{"compound": "Ce5NpN6", "space_group": "No. 12", "method": "r²SCAN", "Np magnetic moment [μ_B]": 2.83}
{"compound": "YMn5Al7", "space_group": "No. 8", "method": "r²SCAN", "g(E_F) [per eV per atom]": 0.55}
{"compound": "CaPdZn2Si", "space_group": "Imm2", "method": "r²SCAN", "bulk modulus K [GPa]": 83}
{"compound": "Ba3OSeS", "space_group": "No. 11", "method": "r2SCAN+rVV10", "effective hole mass parallel to b [m_0]": 0.65, "hole effective mass at 4° from the a axis [m_0]": 1.6, "hole mass 4° off the ab-plane normal [m_0]": 9.9}
{"compound": "La3TlC", "space_group": "No. 221", "method": "r²SCAN", "R(450 nm) [%]": 46, "R(550 nm) [%]": 48, "R(633 nm) [%]": 52, "R(650 nm) [%]": 52}
{"compound": "Hf2Ti4N3S3", "space_group": "No. 15", "method": "HSE06", "computed energy gap [eV]": 0.00}
{"compound": "quadruple perovskite GdCu3Mn4O12", "method": "r2SCAN+U", "volume-specific absorption cross-section σ_abs/V of a small sphere in H₂O (400–700 nm) [μm²/μm³]": 7.4, "volume-specific absorption cross-section σ_abs/V of a small sphere in H₂O (700–1350 nm) [μm²/μm³]": 3.6}
{"compound": "ordered Na0.5Li1.5PbO3", "space_group": "No. 12", "method": "HSE06", "computed energy gap [eV]": 2.85}
{"compound": "Na2Cu3O4", "space_group": "No. 12", "method": "r²SCAN", "total magnetic moment per atom [μ_B/atom]": 0.00}
{"compound": "Fr4Ca3H10", "space_group": "No. 139", "method": "r²SCAN", "effective mass of electrons in the (001) plane [m_0]": 0.41}
{"compound": "La4Rh3Pd", "space_group": "No. 25", "method": "r²SCAN", "principal component of the electric field gradient at the palladium site [×10²¹ V/m²]": 8.51, "EFG asymmetry (Pd)": 0.69, "Pd quadrupolar coupling magnitude [MHz]": 136, "Pd NQR frequency ν_NQR (highest line) [MHz]": 37.8}
{"compound": "NbVNi6", "space_group": "No. 25", "method": "r²SCAN", "R(450 nm) [%]": 66, "R(550 nm) [%]": 62, "R(633 nm) [%]": 62, "R(650 nm) [%]": 61}